First-principles data

SrV4O8 (C2/m), (11-2) surface, ending in 2 O over 2 V by r2SCAN => on-site magnetic moment μ of the outermost V atoms 1.00 μ_B
β-Mn-type Mo$_{3}$Co$_{2}$N (211), terminated by Mo over 2 Mo by r2SCAN => on-site magnetic moment μ of the outermost Co atoms 1.81 μ_B
scottyite (BaCu$_{2}$Si$_{2}$O$_{7}$), (100) facet, terminated by O over half a plane of Ba$_{2}$Si$_{4}$, 2 O and 2 O by r2SCAN => on-site magnetic moment μ of the outermost Cu atoms 0.62 μ_B
SrIrTeO$_{6}$ (0001) (No. 149), terminated by half a plane of IrTe over 3 O by r2SCAN => on-site magnetic moment μ of the outermost Ir atoms 0.33 μ_B
Mg4MnTe4Se (I-4), (210) surface, ending in Mg over Mg2MnTe4Se by r2SCAN+rVV10 => on-site magnetic moment μ of the outermost Mn atoms 4.41 μ_B
Eu$_{3}$Pd$_{4}$As$_{4}$ (001) (No. 47), terminated by half a plane of Eu over As by r2SCAN => on-site magnetic moment μ of the outermost Eu atoms 6.79 μ_B
Ta$_{6}$Mo$_{5}$Mn (001) (No. 71), terminated by Ta$_{2}$Mo$_{2}$ over Ta$_{2}$MoMn by r2SCAN => on-site magnetic moment μ of the outermost Mn atoms 2.61 μ_B
AgCoF3 (R-3c), (11-20) surface, ending in 2 F over F by r2SCAN+U => on-site magnetic moment μ of the outermost Co atoms 2.56 μ_B